Simulation summary

ZnO [No. 186], wurtzite-type, equal biaxial tensile strain parallel to (0001), out-of-plane lattice parameter optimized | r2SCAN | strain normal to the plane (at 6.5% biaxial strain): -9.2 % | strain normal to the plane (at 7% biaxial strain): -15.7 % | strain normal to the plane (at 8% biaxial strain): -16.7 %
WC [No. 187], WC prototype, fully relaxed shear in the (10-11)[-12-10] slip system | r2SCAN | strain normal to the plane (at 1.4% shear strain): 0.0 % | strain normal to the plane (at 3.5% shear strain): 0.1 % | strain normal to the plane (at 7% shear strain): 0.3 % | strain normal to the plane (at 10.5% shear strain): 0.7 % | strain normal to the plane (at 14% shear strain): 1.3 % | strain normal to the plane (at 17.5% shear strain): 1.9 %
NiGe [No. 62], MnP prototype, b < a < c setting, pure shear stress on (010) along [100], other strains free to relax | r2SCAN | strain normal to the plane (at 1.4% shear strain): 0.0 % | strain normal to the plane (at 3.5% shear strain): 0.2 % | strain normal to the plane (at 7% shear strain): 0.9 % | strain normal to the plane (at 10.5% shear strain): 2.1 % | strain normal to the plane (at 14% shear strain): 3.8 % | strain normal to the plane (at 17.5% shear strain): 6.1 %
RuSi [Pm-3m], in shear on (110) along [1-10], other stresses relaxed | r2SCAN | strain normal to the plane (at 1.4% shear strain): 0.0 % | strain normal to the plane (at 3.5% shear strain): 0.2 % | strain normal to the plane (at 7% shear strain): 0.7 % | strain normal to the plane (at 10.5% shear strain): 1.6 %
AlAs [No. 216], under (110)[1-10] shear, all other stress components relaxed | r2SCAN | strain normal to the plane (at 42% shear strain): -9.2 % | strain normal to the plane (at 45.5% shear strain): -10.5 % | strain normal to the plane (at 49% shear strain): -11.8 % | strain normal to the plane (at 52.5% shear strain): -13.0 %
CoAl [No. 221], under (110)[001] shear, all other stress components relaxed | r2SCAN (remark: run without spin, though a magnetic state lies lower at the highest stress) | strain normal to the plane (at 1.4% shear strain): 0.0 % | strain normal to the plane (at 3.5% shear strain): 0.2 % | strain normal to the plane (at 7% shear strain): 0.7 % | strain normal to the plane (at 10.5% shear strain): 1.4 % | strain normal to the plane (at 14% shear strain): 2.4 % | strain normal to the plane (at 17.5% shear strain): 3.5 %
Ni [No. 225], under (111)[1-10] shear, all other stress components relaxed | PBEsol | strain normal to the plane (at 1.4% shear strain): 0.0 % | strain normal to the plane (at 3.5% shear strain): 0.1 % | strain normal to the plane (at 7% shear strain): 0.3 % | strain normal to the plane (at 10.5% shear strain): 0.7 % | strain normal to the plane (at 12.2% shear strain): 0.9 % | strain normal to the plane (at 14% shear strain): 1.2 %